- orthorhombic NiBiO3 in P212121, orthorhombic: r2SCAN+U enthalpy of formation -1.2 eV atom⁻¹
- YMgSi in P63/mmc: r²SCAN average volume per atom 22 Å³/atom
- monoclinic VGaO4 in Pc, monoclinic: DD-r2SCANH with spin-orbit coupling DD-r2SCANH minimum direct gap minus fundamental gap 0.12 eV
- MoS4 in Cccm: r2SCAN+rVV10 ρ_calc 3.60 g/cm3, energy above the convex hull of competing phases 263 meV atom⁻¹, cohesive energy 3.99 eV atom⁻¹, electronic density of states at the Fermi level N(E_F) 0.55 per eV per atom
- TlPbCuSiO4 in P21/c: r2SCAN+U net spin moment 0.0 μB per atom
- tetragonal Bi3La4Sr2O4Te in P4/mmm, tetragonal: r²SCAN average volume per atom 27 Å³/atom
- tetragonal Ni2NdSb2 in I4/mmm, tetragonal: r²SCAN hyperbolic bandwidth 0.00 eV, CIE 1976 a,b chroma 7, L* 75, a* 1, b* value 7, smallest eigenvalue of the plasma frequency tensor 4.17 eV
- elpasolite FeKCs2F6: r²SCAN absolute ratio of negative- to positive-Grüneisen mode contributions to thermal expansion at 300 K, calculated with r²SCAN 0.00 %
- cubic C in Fd-3m, cubic: r²SCAN net spin moment 0.0 μB per atom
- hexagonal Pt2PdTe3 in P63/mmc, hexagonal: r2SCAN+rVV10 net spin moment 0.0 μB per atom
- cubic YPr3N4 in I-43m, cubic: HSE06 (remark: 4f levels left out) calculated energy band gap 0.6 eV
- rhombohedral ScAgSe2 in R3m, rhombohedral, temperature: 300, bands: hse06, carriers: holes, doping: 19: perturbation theory (r2SCAN) optical dielectric constant (AMSET input) 8.4